Calculated properties

Crystal, Symmetry, expt., Functional, Remark, Formation energy [eV per atom]
CrTi₃Te₆, R3̄, -, LDA, "doubtful: the run may have ended in a false, metastable or unconverged electronic or spin state", -0.6
PbNbTiHf, P4mm, -, HSE06, -, -0.1
SnZnMn₆, P6̄m2, -, PET-OMat-S (machine-learned potential), not the ground state, 0.1
SnSr₂I₆, R3̄m, -, r2SCAN+rVV10, -, -1.7
CuZrMg₂, Cmcm, -, PBEsol, -, 0.0
BiCuTe₃, Cmc2₁, -, MACE-MPA-0 (machine-learned potential), -, -0.1
Rh₂B₃, P6₃/mmc, -, MACE-MPA-0 (machine-learned potential), doubtful: it relaxed to a cell whose proportions differ from the given one's by over 8%, -0.2
Mo₂C, I4/mcm, "Mo2C (phase not stated): formation enthalpy -11 kcal/mol (298 K, combustion calorimetry)", r2SCAN, -, 0.2